Simulation summary

r2SCAN+rVV10 run on Ni2Se3 (nickel selenide) [P-31c] finished: bulk modulus = 76 GPa